## amorphous mixed oxide of indium, gallium and zinc in the atomic proportions 3:2:1, In atom (bonded to 6 O at 2.07 to 2.29 Å) (the lower in coupling of 2 such), pristine structure from quench run 5
LAK on r2SCAN geometries results
remark: such values missed their lab check, which had only other elements; a learned potential made the glass
¹¹⁵In C_Q: -268 MHz

## amorphous In-Ga oxide (In:Ga = 1:1), In atom (bonded to 5 O at 2.05 to 2.17 Å), defect-free, quenched sample 5
LAK on r2SCAN geometries results
remark: such values missed their lab check, which had only other elements; a learned potential made the glass; the sign means little, as η is near 1
¹¹⁵In C_Q: 95 MHz

## amorphous mixed oxide of indium, gallium and zinc in the atomic proportions 2:1:1, In atom (bonded to 6 O; 3.12 Å from the defect) at an O vacancy (charge +2; the missing O was bonded to 2 In and 1 Ga; nearest metals In at 2.0 Å, In at 2.3 Å, Ga at 2.5 Å, In at 3.1 Å and In at 3.4 Å)
HSE06 on r2SCAN geometries results
remark: such values missed their lab check, which had only other elements; a learned potential made the glass; includes a lasting rearrangement of the glass
¹¹⁵In C_Q: -182 MHz

## amorphous In-Zn oxide (In:Zn = 5:1), In atom (bonded to 5 O; 3.67 Å from the defect) at an O vacancy (charge +2; the missing O was bonded to 3 In; nearest metals In at 2.5 Å, In at 2.6 Å, In at 2.6 Å, In at 3.4 Å and In at 3.4 Å)
LAK on r2SCAN geometries results
remark: such values missed their lab check, which had only other elements; a learned potential made the glass
¹¹⁵In C_Q: 165 MHz